First-principles data

| Crystal | Case | Functional | Remark | Defect-induced band-edge shift in cation plane 7 (referenced to E_F) [eV] | Defect-induced band-edge shift in cation plane 8 (referenced to E_F) [eV] |
|---|---|---|---|---|---|
| Pca2_1 HfO₂(001) ferroelectric capacitor with NiSi₂(110) top and bottom electrodes in short circuit | 8 cation planes thick, fluorite-type NiSi2 strained to fit the film, abrupt single-domain model, polarization counted from cubic fluorite, polarized from bottom to top, with one O moved from the film's outermost layer into the electrode at the top interface, one per 79 Å², neutral cell, planes counted from the interface that the polarization points away from | r2SCAN+rVV10 | not checked against measurements | 0.04 | 0.10 |